{"compound": "bare Mo(110)", "system": "H2O adsorbed on a full inhibitor layer of bis(dimethylamino)dimethylsilane (bound by SiMe2(NMe2)2 → SiC6H17N2* + ½ H2; 2.0 per nm²), 1.54 nm² cell", "method": "RPBE//r2SCAN+rVV10", "remark": "r2SCAN+rVV10 missed its lab check on layers' densities and losses; includes a rearrangement of the surface", "molecular adsorption energy (negative if bound) [eV]": 0.35}
{"compound": "non-crystalline SiO₂ with 4.1 surface OH groups per square nanometer", "system": "tricarbonyl(2,3-dimethylbutadiene)ruthenium adsorbed on a full inhibitor layer of acetic acid (bound by AcOH + OH* → C2H3O2* + H2O; 3.4 per nm²), surface cell area 1.45 nm²", "method": "r2SCAN+rVV10", "remark": "not checked against measurements; one patch of a glass that a learned potential made; the slab has a lower form", "molecular adsorption energy (negative if bound) [eV]": -0.78}
{"compound": "non-crystalline HfO₂ with 6.7 surface OH groups per square nanometer", "system": "H2O adsorbed on a full inhibitor layer of 3-hexyne (bound by hexyne + H* → C6H11*; 2.5 per nm²), surface cell area 1.19 nm²", "method": "rev-vdW-DF2//r2SCAN+rVV10", "remark": "r2SCAN+rVV10 missed its lab check on layers' densities and losses; one patch of a glass that a learned potential made", "molecular adsorption energy (negative if bound) [eV]": -0.90}
{"compound": "β-Si₃N₄(0001) slab carrying 6.0 OH and 6.0 NH surface groups per nm²", "system": "tetrakis(tert-butoxo)hafnium adsorbed, surface cell area 1.50 nm²", "method": "HSE06-D3(BJ)//r2SCAN+rVV10", "remark": "not checked against measurements; the slab has a lower form", "molecular adsorption energy (negative if bound) [eV]": -1.08}